1. α-cristobalite SiO₂(101) with a single-silanol density of 4.9 nm⁻², reaction O-SiH3* + H2Se → O-SiH2(SeH)* + H2 (co-reactant's ligand exchange; following O-H* + SiH3(NiPr2) → O-SiH3* + HNiPr2; the grafted Si is bonded to one O of the surface), computational cell spanning 1.63 nm^2: HSE06-D3(BJ)//r²SCAN+rVV10 vacuum-referenced LUMO level of the slab after the step and desorption of any gaseous product -1.32 eV